First-principles data

We ran HSE06 on trigonal In5AlP6 (space group P-31m) (remark: doubtful: the cell and its end members may not have kept one structure) and found that its mixing enthalpy with respect to P63/mmc AlP and P63/mmc InP is 34.84 meV/atom.